Formula & Symmetry & Case & Functional & Remark & Result & expt. \\
\hline
Rb2SiH5F & No. 107 & neutral Rb monovacancy, 36-atom simulation cell & r2SCAN meta-GGA & - & mean outward shift of the defect site's first shell of neighbours 0.109 Å; largest shift of a host atom 0.197 Å & - \\
Sr4Cu4Si3Ge5 & Cm & - & r2SCAN meta-GGA & - & energy of formation -0.4 eV/atom & - \\
BeCd4S5 & I-4 & - & HSE06 hybrid DFT & - & calculated widest gap near the Fermi level 2.616 eV; calculated gap between filled and empty levels 2.616 eV & - \\
Mg6GaO8 & Fm-3m & neutral O vacancy (5-fold site), 30-atom cell & r2SCAN meta-GGA & - & density of states within about 0.4 eV of the Fermi level 0.000 states/eV per atom & - \\
BaCu & No. 166 & Sr dopant on a Ba site, 1 out of 14 & r2SCAN meta-GGA & - & substitution energy -0.1 eV & - \\
IrCo2 & No. 187 & (11-20)-oriented surface, 7.8 Å slab & HSE06 hybrid DFT & not the ground state & calculated band gap 0.0 eV & - \\
Ta2Nb4As3P3 & No. 8 & neutral Nb monovacancy (site 4 of 4), 36-atom simulation cell & PBEsol+DMFT & - & largest lasting moment of a d shell in the paramagnet 0.129 μB; largest instantaneous moment of a d shell 1.724 μB & - \\
Ag & Fm-3m & (311) surface, 8.6 Å film & HSE06 hybrid DFT & - & work function 4.1 eV & Ag (Fm-3m): work function = 4.6 eV \\
Ta4VGe3 & No. 140 & (100)-oriented surface, 10.0 Å slab & PET-OMAD-S (machine-learned potential) & - & surface energy 2.5 J/m2 & - \\
ErPdAsP & No. 129 & - & PBEsol+SOC & - & density of states within about 0.2 eV of the Fermi level 1.846 states/eV per atom; largest spin moment on one atom 2.391 μB; largest orbital moment on one atom, in size 3.232 μB & - \\
SrV2MoO8 & No. 12 & - & DFT (PBEsol) & - & volume 15 Å³/atom & - \\
Pt5Cu & No. 12 & (110)-oriented surface, 10.7 Å slab & DFT (PBEsol) & - & surface energy 2.1 J/m2 & - \\